First-principles data

Compound & Symmetry & System & Functional & Remark & Defect formation energy [eV] \\
\hline
B2PSb & R3m & neutral F interstitial, 32-atom cell, from the pure elements & DFT (r2SCAN) & - & -0.12 \\
CaAu$_2$ & Imma & neutral V$_\text{Au}$ center, 24-atom cell, Ca-rich & hybrid DFT (HSE06) & doubtful: it includes the strain energy of another functional's geometry & -0.21 \\
CsK$_3$Au$_2$Sb$_2$ & Pm & neutral Au$_\text{K}$ center (site 3 of 3), 32-atom cell, from the pure elements & r2SCAN+D3(BJ) & - & 0.95 \\
Hf$_4$AuS$_8$ & I$\bar{4}$m2 & neutral Au$_\text{i}$ center, 26-atom cell, from the pure elements & r2SCAN+rVV10 & doubtful: it includes the strain energy of another functional's geometry & 1.25 \\
LaPd$_2$O$_4$ & I4$_1$/a & neutral La$_\text{Pd}$ center, 28-atom cell, from the pure elements & TM & doubtful: it includes the strain energy of another functional's geometry & -5.87 \\
MgIn$_2$Ga$_9$ & P4/mmm & neutral V$_\text{In}$ center, 24-atom cell, from the pure elements & PET-OMAD-S (machine-learned potential) & - & 0.27 \\
Ti$_4$Ir$_2$Co & R$\bar{3}$m & neutral V$_\text{Ti}$ center (7-fold site), 28-atom cell, from the pure elements & PET-OMat-S (machine-learned potential) & - & 2.37 \\
GaAl$_2$PSb$_2$ & P1 & neutral V$_\text{Al}$ center (site 4 of 4), 24-atom cell, from the pure elements & r2SCAN+D3(BJ) & doubtful: it includes the strain energy of another functional's geometry & 3.11 \\
NbIr7 & Fm-3m & neutral C interstitial, 32-atom cell, Ir-rich & hybrid DFT (HSE06) & doubtful: it includes the strain energy of another functional's geometry & 1.82 \\
V$_3$Ru & Fm$\bar{3}$m & neutral v$_\text{V}$ center (next to 8 V), 32-atom cell, Ru-rich & DFT (r2SCAN) & - & 1.98 \\
Ta$_3$MoZn$_8$ & P3m1 & neutral V$_\text{Zn}$ center (site 4 of 4), 36-atom cell, from the pure elements & hybrid DFT (HSE06) & doubtful: it includes the strain energy of another functional's geometry & 1.87 \\
ZrTi4NbN6 & P2/m & neutral Nb-on-Ti antisite (site 1 of 2), 24-atom cell, from the pure elements & DFT (r2SCAN) & - & 1.44 \\
Pb$_2$Sn$_3$HgTe$_6$ & P$\bar{1}$ & neutral Sn$_\text{Te}$ center (next to 2 Hg, 1 Pb and 3 Sn), 36-atom cell, from the pure elements & DFT (LDA) & - & 0.79 \\
Fe$_3$Pt & Pm$\bar{3}$n & neutral Fe$_\text{Pt}$ center, 32-atom cell, Fe-rich & DFT (LDA) & doubtful: it includes the strain energy of another functional's geometry & 1.15 \\
Mg$_3$ZnO$_4$ & Imm2 & neutral V$_\text{Zn}$ center, 32-atom cell, from the pure elements & PET-OMat-S (machine-learned potential) & - & 5.03 \\
Ta2SnSe4 & Cm & neutral Ta-on-Se antisite (3-fold site), 35-atom cell, from the pure elements & PET-OMat-S (machine-learned potential) & - & 3.76 \\
FeIr$_2$ & C2/c & neutral V$_\text{Ir}$ center (next to 4 Fe and 8 Ir), 48-atom cell, Fe-rich & PET-OMat-S (machine-learned potential) & - & 1.74 \\
KPO$_2$F$_2$ (potassium difluorophosphate) & Pnma & neutral V$_\text{P}$ center, 24-atom cell, from the pure elements & SCAN+rVV10 & doubtful: it includes the strain energy of another functional's geometry & 10.71 \\
Ga$_2$Al$_4$As$_3$Sb$_3$ & Pm & neutral V$_\text{As}$ center (site 2 of 3), 24-atom cell, from the pure elements & hybrid DFT (HSE06) & doubtful: it includes the strain energy of another functional's geometry & 3.92 \\
TiMo$_3$Te$_8$ & Pmm2 & neutral V$_\text{Mo}$ center (site 2 of 3), 24-atom cell, from the pure elements & r2SCAN+rVV10 & - & 3.32 \\
Hf2Ta3VC6 & P3m1 & neutral Ta vacancy (site 2 of 3), 48-atom cell, from the pure elements & DFT (r2SCAN) & - & 5.28 \\
HfZrPtTe$_6$ & P3m1 & neutral V$_\text{Te}$ center (site 5 of 6), 36-atom cell, from the pure elements & HSE06+D3(BJ) & doubtful: it includes the strain energy of another functional's geometry & 2.50 \\
MgYSc2O & P4/mmm & neutral O vacancy, 30-atom cell, from the pure elements & DFT (r2SCAN) & - & 7.00 \\
In$_2$CuMnS$_4$ & I$\bar{4}$2m & neutral V$_\text{In}$ center, 32-atom cell, from the pure elements & mBEEF & doubtful: it includes the strain energy of another functional's geometry & -1.68 \\
Rb$_2$As$_3$ & Fmmm & neutral V$_\text{As}$ center (site 2 of 2), 30-atom cell, As-rich & DFT (r2SCAN) & - & 1.28 \\
Cd$_4$HgS$_3$Te$_2$ & Cm & neutral V$_\text{Te}$ center (site 1 of 2), 30-atom cell, from the pure elements & MS-PBEl & doubtful: it includes the strain energy of another functional's geometry & 1.73 \\
MgZn$_3$SeTe$_3$ & Cm & neutral V$_\text{Zn}$ center (next to 4 Te), 32-atom cell, from the pure elements & hybrid DFT (HSE06) & doubtful: it includes the strain energy of another functional's geometry & 3.31 \\
MgLa$_2$Pd$_2$ & P4/mbm & neutral V$_\text{La}$ center, 30-atom cell, from the pure elements & SG4 & doubtful: it includes the strain energy of another functional's geometry & 3.55 \\
Mg$_3$Y$_3$Ag$_2$Zn & P31m & neutral Zn$_\text{Ag}$ center, 27-atom cell, from the pure elements & DFT (r2SCAN) & - & -0.09 \\
La$_2$AgZn$_3$Ga$_4$ & P$\bar{4}$m2 & neutral V$_\text{Zn}$ center (5-fold site), 30-atom cell, from the pure elements & hybrid DFT (HSE06) & doubtful: it includes the strain energy of another functional's geometry & 1.20 \\
WSnS$_4$ & P$\bar{3}$m1 & neutral S$_\text{W}$ center, 48-atom cell, from the pure elements & DFT (PBEsol) & doubtful: it includes the strain energy of another functional's geometry & 5.39 \\
MgHf$_2$Pd$_9$ & P4/mmm & neutral V$_\text{Pd}$ center (site 2 of 4), 24-atom cell, from the pure elements & PET-OMAD-S (machine-learned potential) & - & 2.12 \\